DFT results

r2SCAN predicts that tetragonal Pd2GdSi2 in I4/mmm has a maximum phonon wavenumber of 436 1/cm, an average phonon frequency ⟨ω⟩ of 188 1/cm, a Debye temperature from the mean phonon frequency of 360 K, a largest phonon band gap of 84 1/cm, a zero-point energy of 34.9 meV per atom and a gravimetric heat capacity at constant volume (298 K) of 0.269 J g⁻¹ K⁻¹.

r2SCAN predicts that PdGeF6 in R-3 has a maximum phonon wavenumber of 673 1/cm, a maximum ωLO(Γ) of 671 1/cm, an average phonon frequency ⟨ω⟩ of 310 1/cm, a Debye temperature from the mean phonon frequency of 594 K, a largest phonon band gap of 73 1/cm and a zero-point energy of 57.6 meV per atom.

r2SCAN+U gives trigonal PtMnGeO6 in P-31c (remark: may be too low, without LO-TO splitting) a maximum phonon wavenumber of 693 1/cm.

r2SCAN predicts that tetragonal AlFe3Si2 in P4/mmm has a maximum phonon wavenumber of 447 1/cm, an average phonon frequency ⟨ω⟩ of 303 1/cm, a Debye temperature from the mean phonon frequency of 580 K, a largest phonon band gap of 0 1/cm, a zero-point energy of 56.3 meV per atom and a gravimetric heat capacity at constant volume (298 K) of 0.497 J g⁻¹ K⁻¹.

r2SCAN predicts that rhombohedral KPO2NH in R-3 has a maximum phonon wavenumber of 3326 1/cm, a maximum ωLO(Γ) of 3326 1/cm, an average phonon frequency ⟨ω⟩ of 679 1/cm, a Debye temperature from the mean phonon frequency of 1303 K, a largest phonon band gap of 1889 1/cm and a zero-point energy of 126.3 meV per atom.

r2SCAN+rVV10 gives orthorhombic HfSr2S4 in Pbam a maximum phonon wavenumber of 344 1/cm, a maximum ωLO(Γ) of 344 1/cm, an average phonon frequency ⟨ω⟩ of 184 1/cm, a Debye temperature from the mean phonon frequency of 352 K, a largest phonon band gap of 0 1/cm and a zero-point energy of 34.2 meV per atom.

r2SCAN+rVV10 gives CeSe2S in P21/m a maximum phonon wavenumber of 309 1/cm, a maximum ωLO(Γ) of 301 1/cm, an average phonon frequency ⟨ω⟩ of 150 1/cm, a Debye temperature from the mean phonon frequency of 288 K, a largest phonon band gap of 24 1/cm and a zero-point energy of 27.9 meV per atom.

r2SCAN gives rhombohedral calcium nitride chloride in R-3m a maximum phonon wavenumber of 520 1/cm, a maximum ωLO(Γ) of 519 1/cm, an average phonon frequency ⟨ω⟩ of 239 1/cm, a Debye temperature from the mean phonon frequency of 459 K, a largest phonon band gap of 0 1/cm and a zero-point energy of 44.5 meV per atom.

r2SCAN predicts that cubic magnesium nitride in Ia-3 has a maximum phonon wavenumber of 678 1/cm, a maximum ωLO(Γ) of 678 1/cm, an average phonon frequency ⟨ω⟩ of 393 1/cm, a Debye temperature from the mean phonon frequency of 754 K, a largest phonon band gap of 0 1/cm and a zero-point energy of 73.1 meV per atom.

r2SCAN predicts that cubic RhYTe in F-43m has a maximum phonon wavenumber of 201 1/cm, a maximum ωLO(Γ) of 200 1/cm, an average phonon frequency ⟨ω⟩ of 136 1/cm, a Debye temperature from the mean phonon frequency of 260 K, a largest phonon band gap of 15 1/cm and a zero-point energy of 25.2 meV per atom.

r2SCAN predicts that cubic FeMnTaGe in F-43m has a maximum phonon wavenumber of 350 1/cm, a maximum ωLO(Γ) of 348 1/cm, an average phonon frequency ⟨ω⟩ of 219 1/cm, a Debye temperature from the mean phonon frequency of 421 K, a largest phonon band gap of 0 1/cm and a zero-point energy of 40.8 meV per atom.

r2SCAN+rVV10 gives tetragonal In2Ba4Te2Se5 in P4/mbm a maximum phonon wavenumber of 242 1/cm, an average phonon frequency ⟨ω⟩ of 105 1/cm, a Debye temperature from the mean phonon frequency of 201 K, a largest phonon band gap of 36 1/cm, a zero-point energy of 19.5 meV per atom and a gravimetric heat capacity at constant volume (298 K) of 0.221 J g⁻¹ K⁻¹.

r2SCAN gives cubic sodium chlorate in P213 a maximum phonon wavenumber of 1037 1/cm, a maximum ωLO(Γ) of 1037 1/cm, an average phonon frequency ⟨ω⟩ of 384 1/cm, a Debye temperature from the mean phonon frequency of 737 K, a largest phonon band gap of 313 1/cm and a zero-point energy of 71.5 meV per atom. In experiments on it, the Debye temperature is 319.7 K (cubic, 298 K, from elastic constants, Hill average, from room-temperature elastic constants, resonance).

r2SCAN+rVV10 gives rhombohedral LaRbSe2 in R-3m a maximum phonon wavenumber of 198 1/cm, a maximum ωLO(Γ) of 198 1/cm, an average phonon frequency ⟨ω⟩ of 106 1/cm, a Debye temperature from the mean phonon frequency of 204 K, a largest phonon band gap of 0 1/cm and a zero-point energy of 19.8 meV per atom.

r2SCAN gives rhombohedral MoIn6O12 in R-3 a maximum phonon wavenumber of 785 1/cm, an average phonon frequency ⟨ω⟩ of 332 1/cm, a Debye temperature from the mean phonon frequency of 636 K, a largest phonon band gap of 76 1/cm, a zero-point energy of 61.7 meV per atom and a gravimetric heat capacity at constant volume (298 K) of 0.382 J g⁻¹ K⁻¹.

r2SCAN predicts that hexagonal Be5Sc in P6/mmm has a maximum phonon wavenumber of 710 1/cm, an average phonon frequency ⟨ω⟩ of 447 1/cm, a Debye temperature from the mean phonon frequency of 857 K, a largest phonon band gap of 0 1/cm, a zero-point energy of 83.1 meV per atom and a gravimetric heat capacity at constant volume (298 K) of 1.13 J g⁻¹ K⁻¹.